DFT results

ordered GaTe0.5S0.5, neutral S monovacancy in a sheet, cell size N_atoms = 32
functional: PBEsol
IP: 5.3 eV